First-principles data

| compound | symmetry | theory | net magnetic moment μ [μ_B/atom] |
|---|---|---|---|
| tetragonal NbTiHf$_2$O$_8$ | #119 | DFT-PBEsol | 0.03 |